| crystal | symmetry | system | functional | N(E) within ~0.4 eV of EF [states/eV per atom] |
|---|---|---|---|---|
| Ru2CoNiAl4 | P4/mmm | Ir substituting for Ru (site 1 of 2), 1 in 8 | HSE06 | 0.156 |